Simulation summary

Formula, System, Method, Remark, Result
5-layer stack of WS2 in AbA CaC BcB AbA BaB stacking, "stacking order: bottom → top, anions: uppercase", DFT-LDA, not checked against measurements, interplanar spacing across the van der Waals gap between layers 1 and 2 from the bottom 2.937 Å; interplanar spacing across the van der Waals gap between layers 2 and 3 from the bottom 2.940 Å; interplanar spacing across the van der Waals gap between layers 3 and 4 from the bottom 2.942 Å; interplanar spacing across the van der Waals gap between layers 4 and 5 from the bottom 2.949 Å
a 5-layer stack of BN in Ab Ca Ab Bc Cb stacking, "sites lettered from the bottom, anions in capitals", DFT-LDA, not checked against measurements, interplanar spacing across the van der Waals gap between layers 1 and 2 from the bottom 3.223 Å; interplanar spacing across the van der Waals gap between layers 2 and 3 from the bottom 3.229 Å; interplanar spacing across the van der Waals gap between layers 3 and 4 from the bottom 3.234 Å; interplanar spacing across the van der Waals gap between layers 4 and 5 from the bottom 3.253 Å
AbA BcB AbA CaC AcA polytype of 5-layer MoS₂, "stacking order: bottom → top, anions: uppercase", DFT-LDA, not checked against measurements, interplanar spacing across the van der Waals gap between layers 1 and 2 from the bottom 2.893 Å; interplanar spacing across the van der Waals gap between layers 2 and 3 from the bottom 2.896 Å; interplanar spacing across the van der Waals gap between layers 3 and 4 from the bottom 2.898 Å; interplanar spacing across the van der Waals gap between layers 4 and 5 from the bottom 2.926 Å
6-layer WSe₂ with AbA BcB AbA BcB AbA BcB stacking, "stacking order: bottom → top, anions: uppercase", rev-vdW-DF2, not checked against measurements, interplanar spacing across the van der Waals gap between layers 1 and 2 from the bottom 3.183 Å; interplanar spacing across the van der Waals gap between layers 2 and 3 from the bottom 3.183 Å; interplanar spacing across the van der Waals gap between layers 3 and 4 from the bottom 3.185 Å; interplanar spacing across the van der Waals gap between layers 4 and 5 from the bottom 3.183 Å; interplanar spacing across the van der Waals gap between layers 5 and 6 from the bottom 3.185 Å